We ran HSE06 hybrid DFT on the (110) surface of Pb4SSe2Te (space group P4/mmm) (15.4 Å film) and found that its computed direct band gap is 0.826 eV.
When a (010) film of Ga3PAs2 (about 10 Å thick ({10-10} on the underlying hexagonal axes)) is calculated with HSE06 hybrid DFT, the computed direct band gap is 1.844 eV.
We ran GGA-PBEsol on GaSiO3 (space group P-31m) and found that its computed direct band gap is 3.747 eV.
We ran r2SCAN meta-GGA on tetragonal RbMgBi (space group No. 129) and found that its computed direct band gap is 0.895 eV.
We ran HSE06+D3 on an atomically thin sheet of monoclinic MgCd<sub>2</sub>Cl<sub>6</sub> (space group No. 12) (2-layer stack) and found that its computed direct band gap is 5.454 eV.
We ran HSE06 hybrid DFT on the (111) surface of Ba2MgH6 (space group Fm-3m) (4.6 Å film) and found that its computed direct band gap is 4.054 eV.
We ran evGW0@r2SCAN on a sheet of Na2HfI6 (space group R-3) (1 layer) and found that its computed direct band gap is 5.660 eV.
We ran HSE06 hybrid DFT on the (110) surface of cubic LiZrRhSn (space group No. 216) (d<sub>slab</sub> = 9.0 Å) and found that its computed direct band gap is 0.285 eV.